mBEEF run on In2Ga2S3Se3 (space group C2), (100) surface, 14.3 Å film finished: valence band maximum below the vacuum level = 6.23 eV
r2SCAN run on MnPt5P (manganese platinum phosphide) (space group P4/mmm), neutral Mn-site vacancy (V_Mn), pure-element reservoirs, 28-atom supercell finished: defect formation energy = 3.09 eV
HSE06+D3(BJ) run on CuV2F12 (copper vanadium fluoride) (space group P-1), sheet, 1L finished: valence band maximum below the vacuum level = 10.16 eV
r2SCAN run on TaVO5 (space group Pnma), Ge substituting for Ta, 1 in 4 finished: ΔE_sub = 7.46 eV
HISS run on Au-Cu-In compound Au8CuIn2 (space group Immm), (001) slab, 5.9 Å thick film finished: calculated bandgap = 0.00 eV
LDA run on Cl1 Pd8 Te7 (space group P-3m1), dopants far apart finished: near-Fermi-level density of states (DOS, window half-width ≈ 0.4 eV) = 0.543 states/eV per atom
r2SCAN run on B2 TiRu (space group Pm-3m), Na substituting for Ti, 3.7% Na finished: lattice parameter a = 3.068 angstrom, average of the 8 shortest interatomic distances from the doping site = 2.727 angstrom, relative change in mean atomic volume = 0.174 %
PBEsol run on Li3CeSb2 (lithium cerium antimonide) (space group P-3m1), (10-10) slab, 15.7 Å thick film finished: calculated bandgap = 0.00 eV
PBEsol run on AgCuAl2Se4 (silver copper aluminum selenide) (space group I-42m), (100) slab, 14.0 Å thick film finished: valence band maximum below the vacuum level = 5.50 eV
PBEsol run on Zr3W3N4 (zirconium tungsten nitride) (space group C2), (100) slab, 11.8 Å thick film finished: near-Fermi-level density of states (DOS, window half-width ≈ 0.2 eV) = 0.493 states/eV per atom
WC run on (010)-oriented La6 S2 Sb1 Te3 surface (space group C2/m), 19.6 Å thick film finished: near-Fermi-level density of states (DOS, window half-width ≈ 0.2 eV) = 0.579 states/eV per atom
vdW-DF2 run on UIr2Ge2 (uranium iridium germanide) (space group P4/nmm) (remark: not the ground state) finished: net magnetization = 0.46 μB per atom
HISS run on KLiZnO2 (potassium lithium zinc oxide) (space group C2/m), (100) slab, 9.3 Å thick film finished: valence band maximum below the vacuum level = 4.25 eV
HSE06 run on (010)-oriented Co3 Ge3 Pd1 Si1 surface (space group Cm), 5.4 Å thick film finished: workfunction = 4.76 eV
r2SCAN+rVV10 run on Ta2NbVN4 (tantalum niobium vanadium nitride) (space group P-6m2), (11-20) slab, 7.2 Å thick film (remark: doubtful: it includes the strain energy of another functional's geometry) finished: specific surface energy = 3.41 J m-2
SOGGA run on Cu3Au-type Pd3Sn, Hf at the Pd position (Hf_Pd), 1-in-24 replacement (remark: doubtful: it includes the strain energy of another functional's geometry) finished: ΔE_sub = -0.60 eV